## CaY4Cu5 in P4/mmm, tetragonal
r²SCAN results
electrons per atom (filled shells, Y 4d): 2.3
band centre from the Fermi level (filled shells, Y 4d): -1.97 eV
electrons per atom (filled shells, Cu 3d): 9.7
band centre from the Fermi level (filled shells, Cu 3d): -3.10 eV

## tetragonal Lu2Ge2O7
r²SCAN results
electrons per atom (filled shells, Ge 4p): 1.0
band centre from the valence band top (filled shells, Ge 4p): -3.73 eV
electrons per atom (filled shells, O 2p): 5.0
band centre from the valence band top (filled shells, O 2p): -2.03 eV

## YbFe4P12 in Im-3, cubic
r²SCAN results
electrons per atom (filled shells, Yb 5d): 2.3
electrons per atom (filled shells, Yb 4f): 13.6
band centre from the Fermi level (filled shells, Yb 4f): -0.89 eV
electrons per atom (filled shells, Fe 3d): 7.1
band centre from the Fermi level (filled shells, Fe 3d): -1.58 eV
electrons per atom (filled shells, P 3p): 3.4

## Sr2MgRh4Ge3 in P-4m2
r²SCAN results
electrons per atom (filled shells, Rh 4d): 8.6
band centre from the Fermi level (filled shells, Rh 4d): -2.56 eV
electrons per atom (filled shells, Ge 4s): 1.5
band centre from the Fermi level (filled shells, Ge 4s): -9.17 eV
electrons per atom (filled shells, Ge 4p): 3.0
band centre from the Fermi level (filled shells, Ge 4p): -3.41 eV

## Mo12Ge3Si in Pmmm, orthorhombic
r²SCAN results
electrons per atom (filled shells, Si 3p): 2.8
band centre from the Fermi level (filled shells, Si 3p): -4.45 eV

## orthorhombic perovskite NdRhO3
r²SCAN results
electrons per atom (filled shells, Nd 5d): 1.2
band centre from the valence band top (filled shells, Nd 5d): -4.43 eV
electrons per atom (filled shells, Rh 4d): 7.3
band centre from the valence band top (filled shells, Rh 4d): -2.76 eV
electrons per atom (filled shells, O 2p): 4.9
band centre from the valence band top (filled shells, O 2p): -4.03 eV

## Ti3Rh4Au in P4/mmm
r²SCAN results
electrons per atom (filled shells, Ti 3d): 2.7
band centre from the Fermi level (filled shells, Ti 3d): -2.99 eV
electrons per atom (filled shells, Rh 4d): 8.3
band centre from the Fermi level (filled shells, Rh 4d): -3.27 eV
electrons per atom (filled shells, Au 5d): 9.6
band centre from the Fermi level (filled shells, Au 5d): -4.97 eV

## La3Ag5Al6 in Pmmn, orthorhombic
r²SCAN results
electrons per atom (filled shells, La 5d): 2.4
band centre from the Fermi level (filled shells, La 5d): -2.20 eV
electrons per atom (filled shells, La 4f): 0.1
band centre from the Fermi level (filled shells, La 4f): -1.74 eV
electrons per atom (filled shells, Ag 4d): 9.7
band centre from the Fermi level (filled shells, Ag 4d): -5.41 eV

## Ag2Ga3 in C2/c, monoclinic
r²SCAN results
electrons per atom (filled shells, Ag 4d): 9.7
band centre from the Fermi level (filled shells, Ag 4d): -5.45 eV
electrons per atom (filled shells, Ga 4s): 1.2
band centre from the Fermi level (filled shells, Ga 4s): -6.25 eV
electrons per atom (filled shells, Ga 4p): 2.1
band centre from the Fermi level (filled shells, Ga 4p): -3.73 eV

## TmAgGe in P-62m, hexagonal
r²SCAN results
electrons per atom (filled shells, Ge 4p): 3.4
band centre from the Fermi level (filled shells, Ge 4p): -2.83 eV

## La2NiAu3 in Pmm2, orthorhombic
r²SCAN results
electrons per atom (filled shells, Au 5d): 9.6
band centre from the Fermi level (filled shells, Au 5d): -4.88 eV

## CoTi2Te4 in C2/m, monoclinic
r²SCAN results
electrons per atom (filled shells, Te 5p): 4.5
band centre from the Fermi level (filled shells, Te 5p): -3.32 eV

## Nb4SiBi2 in I4/mcm, tetragonal
r²SCAN results
electrons per atom (filled shells, Bi 6p): 3.4
band centre from the Fermi level (filled shells, Bi 6p): -3.49 eV

## Hf3SiN in Cmcm
r²SCAN results
electrons per atom (filled shells, Hf 5d): 2.9
band centre from the Fermi level (filled shells, Hf 5d): -2.53 eV
electrons per atom (filled shells, Si 3p): 3.0
band centre from the Fermi level (filled shells, Si 3p): -3.13 eV
electrons per atom (filled shells, N 2p): 4.1
band centre from the Fermi level (filled shells, N 2p): -5.17 eV

## NiP2TeO8 in P-1, triclinic
r2SCAN+U results
electrons per atom (filled shells, Te 5p): 1.8
band centre from the valence band top (filled shells, Te 5p): -5.52 eV
electrons per atom (filled shells, O 2p): 5.0
band centre from the valence band top (filled shells, O 2p): -3.30 eV

## AgAu8Ga6 in R-3, rhombohedral
r²SCAN results
electrons per atom (filled shells, Ga 4p): 2.2
band centre from the Fermi level (filled shells, Ga 4p): -3.90 eV